First-principles data

crystal & space group & experimental value & theory & remark & result \\
\hline
TiNb & I41/amd, #141 & - & rev-vdW-DF2 & - & density of electronic states g(E) within roughly 0.4 eV on either side of the Fermi level 1.615 states/eV per atom \\
Ta6GaSn & P-6m2 & - & DFT (LDA) & doubtful: it includes the strain energy of another functional's geometry & heat of formation 0.05 eV atom⁻¹ \\
magnesium silicon nitride & P3m1, #156 & MgSiN2 (Pna21): density = 3.12 g/cm³ (X-ray density, X-ray powder diffraction) & DFT (r2SCAN) & - & calculated density 3.090 g/cc; nearest-neighbor distance averaged over all atoms 1.778 angstrom; a-axis lattice constant 3.083 angstrom; lattice constant c 5.251 angstrom; average distance from the Si site to the atoms in its nearest-neighbour shell 1.633 angstrom \\
VNbCO & R3m & - & DFT (LDA) & - & heat of formation -1.45 eV atom⁻¹ \\